## ordered Hf0.5Zr0.5O2 [#65], Co_{Zr}, with the pure elements as reservoirs
HSE06 hybrid DFT results
remark: not converged with the cell's size; a hybrid suits this metal reservoir poorly; not checked against measurements
defect formation energy at the valence band maximum (q = +3): 7.90 eV

## the aqueous cleavage of the Si-O bond of Si(OH)3-OSiH3 (a cluster model of SiO2) by HF2⁻, no further explicit waters, etchant at 1 mol/L, associative path
ωB97M-V/C-PCM//B3LYP-D4 results
remark: this method missed its lab check; the change with temperature is unreliable; with so few waters the separated reactants lie too high, so the etchant seems too reactive
decadic logarithm of the Eyring–Polanyi rate per bond in s⁻¹ at 80 °C with etchant at 1 mol dm⁻³: 7.0

## silicon dangling bond with two N neighbors and one O neighbor, near the interface between Si(001) and Si2N2O, 3.4 Å into the amorphous Si2N2O from interface 2, total charge +1, reaction: Si-H + H on an anion → bare Si + H2
HSE06 hybrid DFT results
remark: one path at one site in one model; the bonds that change differ from those named; the reactants have a lower arrangement; not checked against measurements
EIS − [E(DB⁰) + E(H2, gas) + E(h⁺ at Si VBM)]: -0.74 eV

## an extra Ag atom in amorphous Ta50Si20N30, relaxed from the largest voids, mean over sites
r2SCAN meta-GGA results
remark: a learned potential made the glass
Bader charge of Ag at the saddle point of the lowest-barrier hop: -0.55 e
volume of the Bader basin of Ag at the easiest hop's saddle: 18.7 Å^3
magnetic moment of Ag at the easiest hop's saddle: 0.0 μ_B
Ag nearest-neighbor distance in the transition state of the easiest hop: 2.34 Å

## amorphous InGaZnO4 with a low mass density of 4.75 g cm⁻³, O atom (bonded to 3 In and 1 Zn; 3.03 Å from the defect) at an O vacancy holding one H (charge -1; as H on metal; the missing O was bonded to 3 In; nearest metals In at 2.0 Å, In at 2.2 Å, In at 2.3 Å, Ga at 3.2 Å and Zn at 3.6 Å)
r2SCAN meta-GGA results
remark: such values missed their lab check; a learned potential made the glass; it may ionize in a larger cell; metals trap two of the electrons, and in HSE06 such forms are almost never as stable as charge +1
¹⁷O quadrupole coupling constant (C_Q): 2.38 MHz
asymmetry parameter of the nuclear quadrupole interaction: 0.50

## tantalum trialuminide [#139], Ta_{i}, Ta-Al dumbbell on Al's site, oriented about ⟨001⟩, D022 structure
r2SCAN + dilute-defect thermodynamics results
remark: not checked against measurements
apparent defect formation energy at 300 °C, stoichiometric composition: 7.23 eV
apparent activation energy of defect formation at 300 °C for a 0.2 at.% Al excess: 8.64 eV
apparent activation energy of defect formation at 300 °C for a 0.2 at.% Ta excess: 6.18 eV

## hydroxylated monoclinic HfO2(001), with 7.6 bridging OH per nm², reaction O-H* + Si2Cl6 → O-Si(SiCl3)Cl2* + HCl (first ligand exchange; SiCl3 = trichlorosilyl), 1.06 nm² cell
transition-state theory on rev-vdW-DF2//r2SCAN+rVV10 results
remark: r2SCAN+rVV10 missed its lab check on barriers; a higher saddle may lie on the way; a lower path may exist
log10 of the number of barrier crossings per second per free site from the gas at 1 Torr, 400 °C: -0.1
log10[k(100 °C)/s⁻¹], starting from the adsorbed state: -9.1
log10[k(200 °C)/s⁻¹], starting from the adsorbed state: -4.3
log10[k(300 °C)/s⁻¹], starting from the adsorbed state: -1.3
log10[k(400 °C)/s⁻¹], starting from the adsorbed state: 0.9

## the gas-phase protolysis ZrCl4 + CH3OH → Zr(CH3O)Cl3 + HCl
r2SCAN-D4//ωB97X-D3(BJ) results
remark: the same calculation in ωB97M-V missed its lab check on activation energies; the saddle lies below the separated products
enthalpy of the singlet transition state relative to the separated reactants at 298 K: -9.0 kJ mol⁻¹

## unimolecular decomposition VH2⁻ → H⁻ + VH in vacuum
ωB97M-V//ωB97X-D3(BJ) results
remark: not checked against measurements
dissociation energy (T = 0 K): 2.49 eV

## amorphous InGaZnO_x (In/Ga/Zn molar ratio 1/1/4), O atom (neighbours Ga at 1.85 Å (which has 4 O), Zn at 1.90 Å (4 O), Zn at 1.97 Å (4 O)), defect-free, quenched sample 2, 1 eV broadening, energy scale calibrated to ZnO's measured peak
r2SCAN with a full core hole results
remark: such values missed their lab check; a learned potential made the glass
rising-edge energy at 0.25 Mb in the O K-edge absorption spectrum: 532.26 eV
centroid energy of the O K-edge absorption spectrum between 528 and 548 eV: 538.50 eV
1st peak energy in O K-XANES (of 2 peaks): 534.3 eV
O K-edge absorption peak energy (2nd of 2 peaks): 543.4 eV

## Si(100)(2×1) with 0.5 ML NH2 and 0.5 ML H paired on each dimer, with NH2 confined to one side of the row, Cl atom (bonded to Si; Cl-Si 2.08 Å) of intact adsorbed SiH2Cl2, coverage 0.85 per nm²
HSE06 ΔSCF on r2SCAN+rVV10 geometries results
remark: not checked against measurements; at best metastable, as a reacted form is lower
Cl 2p3/2 XPS chemical shift referenced to the Cl atom bonded to Si in the free SiH2Cl2 molecule: -2.64 eV

## lanthanum–lutetium neutral-atom pair in isolation, lowest electronic state found, positive if the Lu end is positive
scalar-relativistic r2SCAN results
dipole moment μ at an interatomic distance of 0.4 Å: -0.30 D
dipole moment μ at an interatomic distance of 0.45 Å: 5.45 D
dipole moment μ at an interatomic distance of 0.5 Å: 1.20 D
dipole moment μ at an interatomic distance of 0.6 Å: -3.28 D
dipole moment μ at an interatomic distance of 0.7 Å: -4.29 D
dipole moment μ at an interatomic distance of 0.8 Å: -6.43 D

## amorphous InGaZnO_x (In/Ga/Zn molar ratio 3/1/2), O atom (bonded to 2 In and 2 Zn; 3.76 Å from the defect) at interstitial H (charge +1; as a hydroxyl; nearest metals In at 2.6 Å, In at 2.7 Å, Ga at 2.9 Å, In at 3.0 Å and Ga at 3.1 Å)
HSE06 on r2SCAN geometries results
remark: such values missed their lab check; a learned potential made the glass
¹⁷O quadrupole coupling constant (C_Q): -1.34 MHz

## beta-silicon nitride, (P_{Si} + H_{i}) complex, charge 0, atom: N with 1 P at 1.73 Å and 2 Si at 1.75 Å, 1.7 Å from the defect
r2SCAN meta-GGA results
ground-state Bader charge of N: -2.23 e
N Bader charge variation ΔQ with respect to the perfect lattice: 0.08 e

## amorphous In-Ga-Zn oxide (In:Ga:Zn = 3:1:1), In atom (neighbours O at 2.07, 2.13, 2.17 and 2.40 Å; H at 1.82 Å; nearest metal Ga at 3.13 Å; 1.82 Å from the defect) at interstitial H (charge -1; as H on metal; nearest metals In at 1.8 Å, In at 2.2 Å, Ga at 2.6 Å, In at 2.8 Å and In at 3.4 Å)
r2SCAN ΔSCF results
remark: not checked against measurements; a learned potential made the glass; usually not the lowest form at this charge; includes a lasting rearrangement of the glass; without the cell's charged background, about 0.2 eV higher per unit of positive charge
In 3d core-level shift (CLS) from the mean In binding energy in the pristine film: 0.13 eV

## amorphous gallium zinc oxide with an atomic Ga:Zn ratio of 1:5, O atom (bonded to 1 Ga and 2 Zn; 3.03 Å from the defect) at an O vacancy (charge 0; the missing O was bonded to 1 Ga and 3 Zn; nearest metals Zn at 1.3 Å, Zn at 1.6 Å, Zn at 1.8 Å, Ga at 2.3 Å and Zn at 3.3 Å)
LAK on r2SCAN geometries results
remark: such values missed their lab check; a learned potential made the glass
¹⁷O quadrupole coupling constant (C_Q): -4.14 MHz

## clean TiN (100) facet, reaction [C5H4N]* + Ru(chd)(CO)3 → [C5H4N]Ru(chd)(CO)2* + CO (Ru(chd)(CO)3 = tricarbonyl(1,3-cyclohexadiene)ruthenium) at a full inhibitor layer of pyridine (bound by pyridine → C5H4N* + ½ H2; 4.5 per nm²), 1.78 nm² cell
r2SCAN+rVV10 results
remark: not checked against measurements; from a constrained structure, not a true saddle; its electronic state is in doubt
activation barrier from the adsorbed state: 6.53 eV

## clean molybdenum (110) surface, reaction MoCl5 → MoCl4* + Cl* at a full inhibitor layer of bis(dimethylamino)dimethylsilane (bound by SiMe2(NMe2)2 → SiC6H17N2* + ½ H2; 2.0 per nm²), less one molecule per cell,, 1.54 nm² cell, gas at 10 Pa
transition-state theory on rev-vdW-DF2//r2SCAN+rVV10 results
remark: not checked against measurements; an upper limit; its electronic state is in doubt; other bonds change too; with estimated vibrations
common logarithm of the net per-site reaction rate in s⁻¹ at 250 °C, competition from other reactions ignored: 4.1
common logarithm of the net per-site reaction rate in s⁻¹ at 400 °C, competition from other reactions ignored: 4.1
common logarithm of the net per-site reaction rate in s⁻¹ at 550 °C, competition from other reactions ignored: 4.0

## phosphorus–tantalum neutral-atom pair in isolation, lowest electronic state found, relative to the separate atoms
scalar-relativistic Hartree-Fock results
remark: not checked against measurements; lacks spin-orbit coupling, which matters here
V(r = 0.9 Å): 197.8 eV
V(r = 1 Å): 126.1 eV
V(r = 1.1 Å): 80.68 eV
V(r = 1.2 Å): 52.31 eV
V(r = 1.3 Å): 33.99 eV
V(r = 1.4 Å): 22.18 eV

## Sn at the coincidence-site interface formed by Cu(111) and wurtzite-type AlN(000-1) with N termination, one solute atom per 0.72 nm², matched at 13:9 surface cells, rotated by 13.9°, AlN strained by -2.2% and -2.2%
RPBE results
remark: the same calculation in r2SCAN missed its lab check; an idealized interface, with no sites tried inside the AlN; the fracture surfaces are metastable; the conductor would break within itself first
Rice-Wang embrittlement energy per solute atom, signed negative for embrittlers and positive for cohesion enhancers, solute ending up on the Cu fracture surface: -0.83 eV

## transfer of the cyclic ligand from Ta(cyclo[CCHCHCHCH])* to the Si-terminated TaSi2(10-12) surface, leaving a bare Ta adatom
harmonic transition-state theory on r2SCAN+rVV10//rev-vdW-DF2 results
remark: the same calculation in rev-vdW-DF2 missed its lab check on barriers
log₁₀ of the forward rate constant kf (s⁻¹) at 200 °C: -22.2
log₁₀ of the forward rate constant kf (s⁻¹) at 300 °C: -15.9
log₁₀ of the forward rate constant kf (s⁻¹) at 400 °C: -11.5
log10 of the backward rate constant in site⁻¹ s⁻¹ at 300 °C and unit coverages: 2.3

## NbCl5 on Ru(0001) bearing a (2×2) quarter layer of O at hcp sites, coverage 0.99 per nm², intact
r2SCAN+rVV10 results
net charge of the adsorbed species by Bader partitioning: -0.34 e
work function change upon adsorption: 0.57 eV

## dissociation of an isolated Mo(SiH3)F5 molecule into Mo(SiH3)F4 and F⁻ upon capture of a free electron
ωB97M-V//ωB97X-D3(BJ) results
remark: not checked against measurements
thermochemical threshold at 0 K: 0.14 eV

## reaction Hf(cyclo[CCHCHCHCH])* → Hf* + cyclo[CCHCHCHCH]* on Hf/N-terminated HfN(100)
harmonic transition-state theory on rev-vdW-DF2 results
remark: this method missed its lab check on barriers; the program warned about an electronic state; DFT didn't follow the whole path
log₁₀ of the forward rate constant kf (s⁻¹) at 200 °C: -7.5
log₁₀ of the forward rate constant kf (s⁻¹) at 300 °C: -4.0
log₁₀ of the forward rate constant kf (s⁻¹) at 400 °C: -1.5
log10 of the backward rate constant in site⁻¹ s⁻¹ at 300 °C and unit coverages: 8.5